When VSCl (Pmmn, #59) is calculated with r2SCAN+D4, the density ρ is 3.24 g/cm^3 and the ΔE vs. competing phases is 61 meV/atom. We ran r2SCAN+rVV10 on Ba₄NaSb₃O₁₂ (Im-3m, #229) and found that its density ρ is 6.64 g/cm^3, its ΔE vs. competing phases is -70 meV/atom and its atomization energy per atom is 5.08 eV atom⁻¹. Experimentally, Ba4NaSb3O12 (Im-3m) has a density of 6.65 g/cm³ (cubic). We ran r2SCAN meta-GGA on Cu₄SrSi (Cmmm, #65) and found that its density ρ is 6.52 g/cm^3, its ΔE vs. competing phases is 47 meV/atom, its atomization energy per atom is 3.84 eV atom⁻¹ and its D(EF) is 0.42 per eV per atom. We ran r2SCAN+rVV10 on hcp Gd and found that its density ρ is 7.87 g/cm^3, its ΔE vs. competing phases is 0 meV/atom, its atomization energy per atom is 4.29 eV atom⁻¹ and its D(EF) is 0.55 per eV per atom. When it is measured, the density is 7.9 g/cm³ (hexagonal, single crystal, 298 K) and the cohesive energy is 4.12 eV per atom (heat of atomization). We ran r2SCAN meta-GGA on ZnCu₂Sc (P6₃/mmc, #194) and found that its density ρ is 6.55 g/cm^3, its ΔE vs. competing phases is 6 meV/atom, its atomization energy per atom is 3.60 eV atom⁻¹ and its D(EF) is 0.61 per eV per atom. We ran r2SCAN meta-GGA on AlPt₃Fe₂ (P4/mmm, #123) and found that its density ρ is 14.28 g/cm^3, its ΔE vs. competing phases is 14 meV/atom, its atomization energy per atom is 5.58 eV atom⁻¹ and its D(EF) is 0.41 per eV per atom. We ran r2SCAN meta-GGA on PtOsSc₂ (Fm-3m, #225) and found that its density ρ is 11.70 g/cm^3, its ΔE vs. competing phases is 44 meV/atom, its atomization energy per atom is 6.38 eV atom⁻¹ and its D(EF) is 0.21 per eV per atom. We ran r2SCAN+rVV10 on NbGeSb (P4/nmm) and found that its density ρ is 8.39 g/cm^3, its ΔE vs. competing phases is -50 meV/atom, its atomization energy per atom is 4.95 eV atom⁻¹ and its D(EF) is 0.22 per eV per atom. We ran r2SCAN meta-GGA on Al₄Ag₈Th (I4/mmm, #139) and found that its density ρ is 8.61 g/cm^3, its ΔE vs. competing phases is -3 meV/atom, its atomization energy per atom is 3.51 eV atom⁻¹ and its D(EF) is 0.37 per eV per atom. We ran r2SCAN+rVV10 on Sc₂Te (Pnma, #62) and found that its density ρ is 5.14 g/cm^3, its ΔE vs. competing phases is -9 meV/atom, its atomization energy per atom is 4.59 eV atom⁻¹ and its D(EF) is 0.79 per eV per atom. When GaBa₃N₃ (P6₃/m, #176) is calculated with r2SCAN meta-GGA, the density ρ is 5.42 g/cm^3, the ΔE vs. competing phases is -11 meV/atom and the atomization energy per atom is 4.02 eV atom⁻¹. When W₇AuSe₁₆ (Cm, #8) is calculated with r2SCAN+rVV10, the density ρ is 8.93 g/cm^3, the ΔE vs. competing phases is 134 meV/atom, the atomization energy per atom is 4.82 eV atom⁻¹ and the D(EF) is 0.16 per eV per atom. We ran r2SCAN meta-GGA on β-Sr₂SiO₄ and found that its density ρ is 4.54 g/cm^3, its ΔE vs. competing phases is -59 meV/atom and its atomization energy per atom is 6.10 eV atom⁻¹. In experiments on Sr2SiO4 (orthorhombic, Pnma), the density is 4.5 g/cm³ (298 K). We ran r2SCAN+rVV10 on matlockite-type BaBrF (P4/nmm) (no spin) and found that its density ρ is 5.23 g/cm^3 and its atomization energy per atom is 4.99 eV atom⁻¹. Experimentally, BaBrF (tetragonal, P4/nmm) has a density of 4.96 g/cm³. When Ta₁₈Li₁₈CO₃₆ (P-6m2, #187) (spin polarization neglected) is calculated with r2SCAN meta-GGA, the density ρ is 9.41 g/cm^3 and the atomization energy per atom is 6.27 eV atom⁻¹. When Er₂PCl₂ (P-3m1, #164) is calculated with r2SCAN+D4, the density ρ is 5.99 g/cm^3, the ΔE vs. competing phases is -57 meV/atom and the D(EF) is 0.22 per eV per atom. We ran r2SCAN meta-GGA on LaY (P63/mmc) and found that its density ρ is 5.35 g/cm^3 and its D(EF) is 1.08 per eV per atom. When BeHg₄Se₅ (I-4, #82) is calculated with r2SCAN+rVV10, the density ρ is 7.70 g/cm^3, the ΔE vs. competing phases is 35 meV/atom and the atomization energy per atom is 2.38 eV atom⁻¹. We ran r2SCAN+rVV10 on AlGaSb₂ (R3m, #160) and found that its density ρ is 4.89 g/cm^3, its ΔE vs. competing phases is 3 meV/atom and its atomization energy per atom is 3.30 eV atom⁻¹. When CoPd7 (I4/mmm) is calculated with r2SCAN meta-GGA, the density ρ is 11.43 g/cm^3, the ΔE vs. competing phases is 11 meV/atom, the atomization energy per atom is 4.19 eV atom⁻¹ and the D(EF) is 1.01 per eV per atom. When Li4Pd3Ga (R3m) is calculated with r2SCAN meta-GGA, the density ρ is 6.40 g/cm^3, the ΔE vs. competing phases is 9 meV/atom, the atomization energy per atom is 3.17 eV atom⁻¹ and the D(EF) is 0.31 per eV per atom. When RhLu (Pm-3m, #221) is calculated with r2SCAN meta-GGA, the density ρ is 12.46 g/cm^3, the ΔE vs. competing phases is -164 meV/atom, the atomization energy per atom is 5.90 eV atom⁻¹ and the D(EF) is 0.32 per eV per atom. We ran r2SCAN+rVV10 on In₈Te₁₂Se₃ (C2/c, #15) and found that its density ρ is 5.84 g/cm^3, its ΔE vs. competing phases is -15 meV/atom and its atomization energy per atom is 3.02 eV atom⁻¹. When Ag₄Ca₃Sr (Pmm2, #25) is calculated with r2SCAN meta-GGA, the density ρ is 4.74 g/cm^3, the ΔE vs. competing phases is 9 meV/atom, the atomization energy per atom is 2.73 eV atom⁻¹ and the D(EF) is 0.61 per eV per atom.